crystal; symmetry; case; theory; remark; result
BeHgGe2P4; I-4, No. 82; -; GLLB-SC; doubtful; conduction-band effective mass 0.29 m_e
Ti4Co3IrSb4; P-43m, No. 215; -; PET-OMat-S (machine-learned potential); -; volume per atom 17.8 Å³/atom
FeCo2Sn; P4/mmm, No. 123; (001) in-plane biaxial strain of +1.6%; DFT-LDA; -; "electronic density of states near the Fermi level (within about 0.2 eV) 1.064 states/eV per atom; mean Fermi speed 2.146 10⁵ m/s; degree of spin polarisation around EF -62.61 %; largest local spin magnetic moment μ_spin 2.712 Bohr magnetons"
Ti2FeIr2PdZn2; P-4m2, No. 115; -; r²SCAN; -; compression modulus 215 GPa
Na5Co2S4Br; I4mm, No. 107; -; optPBE-vdW; -; magnetic moment 0.00 μ_B/atom
Sc4GeSe3; Cmmm, No. 65; -; r²SCAN; -; "electronic density of states near the Fermi level (within about 0.4 eV) 0.422 states/eV per atom; total energy with respect to the I4/mmm-ordered phase 3.085 meV/atom"
CrIr2Ge; Fm-3m, No. 225; -; WC; -; "electronic density of states near the Fermi level (within about 0.2 eV) 0.743 states/eV per atom; mean Fermi speed 2.338 10⁵ m/s; degree of spin polarisation around EF 72.76 %; largest local spin magnetic moment μ_spin 2.681 Bohr magnetons"
HfZr4N5; I4/mmm, No. 139; (110) in-plane biaxial strain of +1.5%; r²SCAN; -; "electronic density of states near the Fermi level (within about 0.2 eV) 0.323 states/eV per atom; total energy per atom referenced to zero strain 9.693 meV/atom; avg. in-plane stress (+ = tension) 8.636 GPa"
Fe3Co2; P-3m1, No. 164; (0001) in-plane biaxial strain of -3%; MEAM (force field); -; "total energy per atom referenced to zero strain 29.04 meV/atom; avg. in-plane stress (+ = tension) -12.42 GPa"
Pb4Po3Te; Pm-3m, No. 221; -; mBEEF; -; formation energy from the elements -0.30 eV per atom
VCr5Sn2; P-4m2, No. 115; in the VMo5Sn2 lattice; r²SCAN; doubtful; "avg. NN distance rNN 2.334 Å; avg. 1NN shell distance (Cr site) 2.912 Å"
CsRb2RhO4; I-4m2; -2% uniaxial strain along [001]; PBEsol+DMFT; -; computed energy band gap 0.00 eV